| formula | functional | remark | work of separation [J/m²] |
|---|---|---|---|
| hexagonal Nb$_{4}$AlC$_{3}$ (0001)/rhombohedral CdCN$_{2}$ (01-12) | r²SCAN+rVV10 | this method failed a lab check: work of separation | 2.59 |
| CrSi2-type NbGe$_{2}$ (10-11)/polar orthorhombic ZrO$_{2}$ (100) | r²SCAN+rVV10 | this method failed a lab check: work of separation | 1.18 |